HfO2: polar orthorhombic HfO2 with 4 C and 1 N added, and 3 O removed, in charge state +1, structure 471a10 by our DFT code (PBEsol) -> energy from the start -5.49 eV
YCBr (C2/m) by r2SCAN+rVV10 -> formation energy -1.3 eV per atom
As₅CsPa₂Sc₂ (#166) by DFT-PBE -> density 6.74 g/cm³, cohesive energy 4.81 eV/atom, states at Fermi level 0.67 per eV per atom
GeScV (#139) by DFT (r2SCAN) -> formation energy -0.7 eV per atom
AlGeLiSe₄ (#23) by r2SCAN+rVV10 -> volume 25 Å³ per atom
silver aluminum selenide (AgAlSe₂) (#156) by r2SCAN+rVV10 -> formation energy -0.6 eV per atom
platinum(II,IV) oxide (Pt₃O₄) (#223), (211)-oriented surface by r2SCAN+rVV10 -> surface energy 1.9 J/m²
Pa2NiGa4Bi2 (I4/mmm) by DFT (r2SCAN) -> density 10.04 g/cm³, energy above competing phases 75 meV/atom, cohesive energy 4.03 eV/atom, states at Fermi level 0.56 per eV per atom
CuTe₄Zn₃ (#215) by DFT-PBE -> formation energy -0.3 eV per atom
+0.38%-strained Si with Ga concentration 2×10¹³ cm⁻³ by VASP (PBEsol) -> binding energy 42.0 meV, rms radius 2.58 nm
⅓ Br + ⅓ H + ⅓ OLi on the Si face of 3C-SiC(111) at −0.5% strain by our DFT code (r2SCAN) -> ionisation potential 4.63 eV
CuGeMg (#129), (101)-oriented surface by DFT-PBE -> work function 3.6 eV
MoS2 with 50% WS2, doped with 10^20.63 cm⁻³ Nb, grown at 900 °C with anion share 0.75 and 10^−3.5 bar of hydrogen, annealed at 425 °C by our DFT code (r2SCAN) (remark: hydrogen from H2 or its compound with the anion, whichever gives it the lower chemical potential; in holes, at the solubility limit) -> log10 of the doping limit per cm³ 20.72
AlNZr₂ (#194) by r2SCAN+rVV10 -> magnetic moment 0.0 μB per atom
MnPZr (#62) by DFT (r2SCAN) -> formation energy -1.1 eV per atom
CeO₆Zr₂ (#59) by r2SCAN+rVV10 -> magnetic moment 0.0 μB per atom